First-principles data

formula & symmetry & theory & energy by which the lowest altermagnetic ordering is favored over its best non-AM competitor [meV per magnetic atom] \\
\hline
NiAs2O6 & P42/mnm & r2SCAN+U & -11.3 \\